CaINSr (space group R-3m)
functional: HSE06 hybrid DFT
computed band gap: 3.11 eV